{"compound": "Ca1 In4 Mg1 Ni2(010) surface", "space_group": "Amm2", "system": "10.5 Å film", "method": "r²SCAN+rVV10", "remark": "doubtful", "density of states within about 0.2 eV of the Fermi level [states/eV per atom]": 0.501}
{"compound": "Mo1 Ni2 Zn1(110) surface", "space_group": "P4/mmm", "system": "9.3 Å film", "method": "HSE06 hybrid DFT", "theoretical band gap [eV]": 0.00}